Formula, Symmetry, Theory, Remark, Result
Sc15In16TiS48, #1, HSE06+D3, the magnetic order is undecided, largest atomic moment 0.80 μB; magnetisation 0.01 T
Sc2Co2Ni15, #166, r²SCAN, -, largest atomic moment 1.98 μB; magnetisation 0.58 T; size of the spin polarisation at Fermi level 68 %; lead of parallel spins over the best other order 23 meV per magnetic atom
Zr2Co21B6, #225, r²SCAN, -, largest atomic moment 2.13 μB; magnetisation 1.09 T; size of the spin polarisation at Fermi level 63 %; lead of parallel spins over the best other order 19 meV per magnetic atom
K4NiO4, #137, r²SCAN, -, largest atomic moment 1.97 μB; magnetisation 0.00 T; lead of parallel spins over the best other order -4 meV per magnetic atom